Simulation summary

Within HSE06-D3(BJ)//r2SCAN+rVV10 with a CCSD(T) cluster correction, the etch step (*N)Si(OH)3 + H2O(g) → *NH + Si(OH)4(g) (H2O breaking the last Si-N back bond; once the site has reacted with 2 H2O) on NH2/NH-terminated a-Si3N4 (4.3 NH2 nm⁻², 4.3 NH nm⁻²) (surface Si with pre-reaction bonds to O of 1.62, 1.64 and 1.64 Å and to N of 1.75 Å, of which the 1.75 Å one breaks, lateral cell area 1.16 nm²) (remark: r2SCAN+rVV10 missed its lab check on barriers; its edge-sharing tetrahedra may be unusually reactive; one patch of a glass that a learned potential made; one site of one small amorphous model; the surface is metastable, as it has a lower form) is found to have an activation barrier (from the adsorbed state) of 1.79 eV, a transition-state energy (relative to the separated reactants) of 1.33 eV and a reverse barrier (from the adsorbed products) of 2.38 eV.